Mg7Si2Sb2 in Cmm2, no. 35; r²SCAN+rVV10; net magnetization: 0.00 μB per atom
PrAsTe in Pnma, no. 62; HSE06 hybrid DFT (remark: 4f levels left out); theoretical smallest direct gap: 0.45 eV
RbSrTaO4 in P4/nmm, no. 129; HSE06 hybrid DFT; net magnetization: 0.00 μB per atom
Sr3EuO4 in C2/m; r2SCAN meta-GGA; largest local moment: 6.66 μB; spontaneous magnetization: 0.60 T; modulus of the electron spin polarization P(EF): 88 %; lowest energy among non-FM spin configurations, referenced to FM: 3 meV per magnetic atom